Simulation summary

Q: What does PET-MAD-S 1.6+D3(BJ) (machine-learned potential) give for ordered In0.25Ga0.75Se0.75S0.25 (space group P3m1)?
A: The volume is 24.7 Å³ per atom.

Task: estimate the DFT-PBE result for Cu2O (space group Pn-3m) (+4.5% shear strain between [001] and [110]).
Answer: lowest optical phonon at the zone centre (negative if imaginary) 68.60 cm⁻¹

Q: What does DFT-PBE give for GeSi2N4 (space group Pm) (-0.75% biaxial strain in the (010) plane) (remark: doubtful)?
A: The energy relative to the unstrained cell is 2.013 meV/atom.

Q: What does EAM (force field) give for NiCuAl (space group F-43m) (remark: without LO-TO splitting)?
A: The top optical phonon is 260 cm⁻¹.

Task: estimate the DFT-PBEsol result for epsilon-Cu3Sn (space group Pmmn) (+1.2% biaxial strain in the (001) plane).
Answer: density of states within about 0.2 eV of the Fermi level 0.263 states/eV per atom, energy relative to the unstrained cell 1.752 meV/atom and mean in-plane stress, positive in tension 1.794 GPa

Q: What does WC give for Ni2MgSn (space group Fm-3m)?
A: The density of states within about 0.2 eV of the Fermi level is 0.495 states/eV per atom and the mean Fermi velocity is 6.554 10⁵ m/s.

Task: estimate the DFT (LDA) result for Ge5Si3 (space group P3m1) (+1.5% biaxial strain in the (0001) plane, other dimensions held).
Answer: calculated band gap 0.19 eV

Task: estimate the DFT (LDA) result for ZnMn2O4 (space group Imma).
Answer: largest spin moment on one atom 4.476 μB

Task: estimate the GFN1-xTB (tight binding) result for AgCuBr2 (space group R3m) (+2.25% uniaxial strain along [0001]).
Answer: volume 27.8 Å³ per atom

Task: estimate the DFT-PBE result for ordered Hg0.5Zn0.5Te (space group P-4m2).
Answer: volume 32.8 Å³ per atom

Task: estimate the PBE0@PBE result for Ga2AlAs3 (space group P3m1) (-1.5% biaxial strain in the (0001) plane).
Answer: calculated smallest direct gap 2.356 eV

Task: estimate the DFT-PBEsol result for B12GeC2 (space group Cm) (+2.4% uniaxial strain along [001]) (remark: doubtful).
Answer: mean electron mass 0.42 electron masses